Calculated properties

Formula & Symmetry & Case & Theory & Remark & Result \\
\hline
Ag$_{2}$BeSnSe$_{4}$ & I$\bar{4}$ & v$_\text{Be}$, in the growth that favours it most & r²SCAN+rVV10 with HSE06 band edges & further charges may be stable & defect formation energy at the valence band maximum (q = +1) 1.37 eV; defect formation energy at the valence band maximum (q = -2) 2.24 eV \\
(001) SrIrIn$_{6}$ surface & Pmma & outermost layer a half-occupied layer of In, subsurface In & DFT-r2SCAN & - & specific surface energy 0.79 J/m² \\